- Cl2 on fluorinated monoclinic HfO2(-111) with 18.3 F/nm², molecular adsorbate, areal density 0.76 nm⁻²: r2SCAN+rVV10 (remark: the surface is metastable, as it has a lower form) shortest bond from adsorbate Cl to surface Hf 3.35 Å, largest change in Cl-Cl bond length on adsorption 0.003 Å